rev-vdW-DF2 gives HI adsorbed on the Al-terminated Al3Ti(110) surface pre-covered by 6.4 I nm⁻² (1.4 nm² cell) (remark: the layer has a lower arrangement that the search missed) an I–H bond length in the adsorbate of 1.65 Å.